DFT results

MgGa2Se3Te in P1, #1, [010] axis strained uniaxially by +0.75% / SevenNet-0+D3(BJ) (machine-learned potential) / V/N: 26 Å³/atom
C6Br4O6Ru2 in C2/m, #12, at 2 GPa / DSH / theoretical min. direct gap: 4.997 eV
Ca2N2F in C2/c, #15 / PET-OMat-S (machine-learned potential) / V/N: 15 Å³/atom
Cs2Li2MgZnS4 in C222, #21 / DFT-PBEsol / V/N: 23 Å³/atom
Rb2NbSeBr3F2 in Fmm2, #42 / mBEEF (remark: doubtful) / hole effective mass (harmonic mean over directions): 1.574 m_0
Mn2CoGa in F-43m, #216, +1.2% equibiaxial strain in (001) / rSCAN / near-Fermi-level density of states (DOS, window half-width ≈ 0.2 eV): 0.252 states/eV per atom / Fermi-surface average of vF: 6.663 10⁵ m/s / spin polarization near EF: 67.02 % / maximum local spin moment: 3.619 μB / energy difference ΔE with respect to the unstrained lattice: 0.749 meV atom⁻¹ / average in-plane stress (tensile positive): 0.867 GPa
Na2HgS2 in I4/mmm, on the lattice of Na2HgSe2 / N12 / lowest ω_opt(Γ) (< 0 if imaginary): 39.59 1/cm / relative permittivity εr (electronic contribution, averaged over directions): 3.522 / direction-averaged n(0): 1.877 / birefringence Δn (ne − no): 0.413
alpha-NbPd3, -1.5% equibiaxial strain in (110) / DFT-r2SCAN / relative change in the (110) interplanar spacing: 1.326 %